{"compound": "hydroxylated m-HfO2(-111) with terminal and bridging OH coverages of 2.3 and 2.3 nm⁻²", "system": "C atom (bonded to 3 H and C) of intact adsorbed HNEtMe, adsorbed at a surface density of 0.76 × 10¹⁴ per cm²", "method": "r2SCAN ΔSCF on r2SCAN+rVV10 geometries", "remark": "not checked against measurements", "core-level C 1s binding-energy shift (relative to C bonded to 3 H and C in gaseous HNEtMe) [eV]": -0.63, "initial-state part of the C 1s shift (relative to C bonded to 3 H and C in gaseous HNEtMe) [eV]": 0.50, "final-state (screening) part of the C 1s shift (relative to C bonded to 3 H and C in gaseous HNEtMe) [eV]": -1.13}
{"compound": "NH-terminated TiN(111) (1 ML of NH on the sites of the next N layer)", "system": "C atom (in C9H21O3Ti; bonded to H, O and 2 C; one of 3 alike) of the adsorbed product of the step N-H* + Ti(OiPr)4 → N-Ti(OiPr)3* + iPrOH, adsorbed at a surface density of 1.08 × 10¹⁴ per cm²", "method": "PBEsol ΔSCF on r2SCAN+rVV10 geometries", "remark": "not checked against measurements; an idealized termination; the product may have lower forms; the hole is probably overscreened in this small cell", "core-level C 1s binding-energy shift (relative to C bonded to H, O and 2 C in gaseous Ti(OiPr)4, after adding the adsorbate-free surface's work function) [eV]": -1.46}
{"compound": "nitrided SiO2/4H-SiC (polar faces)", "system": "C atom (bonded to 3 Si at 1.79 to 1.83 Å; 0.0 Å from the defect's centre; 0.9 Å into the 4H-SiC from the interface at the C face (000-1) of 4H-SiC) at a C dangling bond (backed by three Si) (charge -1; 0.9 Å into the 4H-SiC from the interface at the C face (000-1) of 4H-SiC) in a stack", "method": "PBEsol ΔSCF on HSE06 geometries", "remark": "atoms' shifts narrowly missed their lab check; one small model of the interface", "C 1s binding energy shift with respect to the same atom without the defect [eV]": -2.09, "ΔE_B^initial(C 1s) vs. the same atom without the defect [eV]": -1.67, "final-state term of ΔE_B(C 1s) relative to the same atom in the defect-free model [eV]": -0.42}
{"compound": "amorphous InGaZnO4 bearing 6.9 OH groups per square nanometer", "system": "C atom (bonded to 3 H and C; one of 4 alike) of intact adsorbed SiH2(NEt2)2, adsorbed at a surface density of 0.43 × 10¹⁴ per cm²", "method": "r2SCAN ΔSCF on r2SCAN+rVV10 geometries", "remark": "not checked against measurements; one small patch, and a learned potential made the glass; the surface is metastable, as it has a lower form; at best metastable, as a reacted form is lower; a bond of the surface opens", "shift in C 1s core-electron binding energy from that of C bonded to 3 H and C in gas-phase SiH2(NEt2)2 [eV]": -0.74, "initial-state part of the C 1s shift (relative to C bonded to 3 H and C in gaseous SiH2(NEt2)2) [eV]": -0.07, "final-state (screening) part of the C 1s shift (relative to C bonded to 3 H and C in gaseous SiH2(NEt2)2) [eV]": -0.67}
{"compound": "bare rutile TiO2(110)", "system": "C atom (in C5HF6O2; bonded to H and 2 C) of reacted hexafluoroacetylacetone (enol) (split into C5HF6O2 (on Ti) and H (on O)), coverage 0.87 per nm²", "method": "r2SCAN ΔSCF on r2SCAN+rVV10 geometries", "remark": "not checked against measurements; other products may be lower", "C 1s core-level shift (CLS) referenced to C bonded to H and 2 C atoms in gas-phase hexafluoroacetylacetone (Hhfac) [eV]": -1.33, "initial-state part of the C 1s shift (relative to C bonded to H and 2 C in gaseous Hhfac) [eV]": 0.22, "final-state (screening) part of the C 1s shift (relative to C bonded to H and 2 C in gaseous Hhfac) [eV]": -1.55}
{"compound": "clean NiSi(010) (Pnma setting, b the shortest axis)", "system": "C atom (bonded to N and 3 C) of intact adsorbed Ta(NtBu)(NEt2)3, adsorbed at a surface density of 0.44 × 10¹⁴ per cm²", "method": "r2SCAN ΔSCF on r2SCAN+rVV10 geometries", "remark": "not checked against measurements; the thin slab distorts; the surface is metastable, as it has a lower form; the hole is probably overscreened in this small cell; a charge-transfer final state, so the main line may lie higher", "core-level C 1s binding-energy shift (relative to C bonded to N and 3 C in gaseous Ta(NtBu)(NEt2)3, after adding the adsorbate-free surface's work function) [eV]": 0.51, "final-state (screening) part of the C 1s shift (relative to C bonded to N and 3 C in gaseous Ta(NtBu)(NEt2)3, after adding the adsorbate-free surface's work function) [eV]": -1.13}
{"compound": "adsorbate-free Ru(0001)", "system": "C atom (bonded to 2 H, C and Si) of intact adsorbed (3-aminopropyl)triethoxysilane, adsorbed at a surface density of 0.63 × 10¹⁴ per cm²", "method": "r2SCAN ΔSCF on r2SCAN+rVV10 geometries", "remark": "not checked against measurements", "core-level C 1s binding-energy shift (relative to C bonded to 2 H, C and Si in gaseous APTES, after adding the adsorbate-free surface's work function) [eV]": 0.11, "initial-state part of the C 1s shift (relative to C bonded to 2 H, C and Si in gaseous APTES, after adding the adsorbate-free surface's work function) [eV]": 2.67, "final-state (screening) part of the C 1s shift (relative to C bonded to 2 H, C and Si in gaseous APTES, after adding the adsorbate-free surface's work function) [eV]": -2.56}
{"compound": "clean (-111)-oriented monoclinic ZrO2 surface", "system": "C atom (bonded to 3 H and C; one of 6 alike) of intact adsorbed SiH2(NHtBu)2, adsorbed at a surface density of 0.75 × 10¹⁴ per cm²", "method": "HSE06 ΔSCF on r2SCAN+rVV10 geometries", "remark": "not checked against measurements", "core-level C 1s binding-energy shift (relative to C bonded to 3 H and C in gaseous SiH2(NHtBu)2) [eV]": -0.32}
{"compound": "bare wurtzite ZnO(10-10)", "system": "C atom (in C3H9Si; bonded to 3 H and Si; C-Si 1.88 Å) of reacted SiMe3Cl (split into C3H9Si (on O) and Cl (on Zn)), coverage 0.75 per nm²", "method": "HSE06 ΔSCF on r2SCAN+rVV10 geometries", "remark": "not checked against measurements; other products may be lower", "ΔBE(C 1s) vs. C bonded to 3 H and 1 Si in Me3SiCl(g) [eV]": -0.68}
{"compound": "amorphous SiO2 (OSiMe3: 2.1 nm⁻², OH: 2.1 nm⁻²)", "system": "C atom (in C11H20O2; bonded to H and 2 C) of reacted 2,2,6,6-tetramethyl-3,5-heptanedione (enol) (turned into C12H23O2 (with CH3 from the slab, on Si)), adsorbed at a surface density of 0.69 × 10¹⁴ per cm²", "method": "PBEsol ΔSCF on r2SCAN+rVV10 geometries", "remark": "not checked against measurements; one small patch, and a learned potential made the glass; the surface is metastable, as it has a lower form; other products may be lower", "core-level C 1s binding-energy shift (relative to C bonded to H and 2 C in gaseous Hthd) [eV]": -1.35}
{"compound": "clean α-Al2O3(0001) surface", "system": "C atom (in C2H6ClSi; bonded to 3 H and Si; C-Si 1.83 Å) of reacted SiMe2Cl2 (split into C2H6ClSi (on O) and Cl (on Al)), adsorbed at a surface density of 0.73 × 10¹⁴ per cm²", "method": "PBEsol ΔSCF on r2SCAN+rVV10 geometries", "remark": "not checked against measurements; other products may be lower", "core-level C 1s binding-energy shift (relative to C bonded to 3 H and Si in gaseous SiMe2Cl2) [eV]": -1.91}
{"compound": "uncovered (100) face of Si0.5Ge0.5, reconstructed into asymmetric dimers with primitive (2×2) periodicity", "system": "C atom (in C2H5; bonded to 2 H and C, and to Si of the surface) of reacted ZnEt2 (split into C2H5Zn (on Ge) and C2H5 (on Si)), adsorbed at a surface density of 0.82 × 10¹⁴ per cm²", "method": "HSE06 ΔSCF on r2SCAN+rVV10 geometries", "remark": "not checked against measurements; one random arrangement of the alloy; other products may be lower", "C 1s XPS binding-energy shift relative to C bonded to 2 H, C and Zn in gas-phase DEZn [eV]": -0.61}
{"compound": "(2×2) adatom and rest-atom reconstruction of bare Si(111)", "system": "C atom (bonded to H and 2 C, and to Si of the surface; one of 2 alike) of intact adsorbed aniline, adsorbed at a surface density of 0.65 × 10¹⁴ per cm²", "method": "PBEsol ΔSCF on r2SCAN+rVV10 geometries", "remark": "not checked against measurements; the real surface's full reconstruction is left out", "core-level C 1s binding-energy shift relative to C bonded to H and 2 C in gaseous aniline, a mean over 2 such atoms [eV]": -0.85}
{"compound": "hydroxylated hexagonal La2O3(0001), with 10.0 OH per nm²", "system": "C atom (bonded to H and 2 O, and to O of the surface) of intact adsorbed HCOOH, coverage 0.83 per nm²", "method": "HSE06 ΔSCF on r2SCAN+rVV10 geometries", "remark": "not checked against measurements; one of several forms of this termination; the surface is metastable, as it has a lower form; at best metastable, as a reacted form is lower; a bond of the surface opens; a little less sure, as it converged slowly", "ΔBE(C 1s) vs. C bonded to H and 2 O in HCOOH(g) [eV]": -3.03}
{"compound": "bare Mo(110)", "system": "C atom (bonded to 3 H and C; one of 8 alike) of intact adsorbed Ti(OiPr)4, coverage 0.65 per nm²", "method": "RPBE ΔSCF on r2SCAN+rVV10 geometries", "remark": "not checked against measurements", "core-level C 1s binding-energy shift (relative to C bonded to 3 H and C in gaseous Ti(OiPr)4, after adding the adsorbate-free surface's work function) [eV]": -0.41}
{"compound": "adsorbate-free Ir(111)", "system": "C atom (in C2H5Ga; bonded to 2 H, C and Ga) of reacted GaEt3 (split into C2H5Ga (on Ir) and 2 × C2H5 (on Ir)), adsorbed at a surface density of 0.98 × 10¹⁴ per cm²", "method": "RPBE ΔSCF on r2SCAN+rVV10 geometries", "remark": "not checked against measurements; other products may be lower", "core-level C 1s binding-energy shift (relative to C bonded to 2 H, C and Ga in gaseous GaEt3, after adding the adsorbate-free surface's work function) [eV]": -0.34}